Computed values

Task: estimate the HSE result for Th₂Tl₂Au₂Se₅S in Amm2 (remark: doubtful: it includes the strain energy of another functional's geometry).
Answer: mixing energy relative to ThTlAuSe₃ and ThTlAuS₃ in the Cmcm structure 0.165 meV/atom

Task: estimate the HSE result for Th₂Tl₂Au₂SeS₅ in Amm2 (remark: doubtful: it includes the strain energy of another functional's geometry).
Answer: mixing energy relative to ThTlAuSe₃ and ThTlAuS₃ in the Cmcm structure 2.516 meV/atom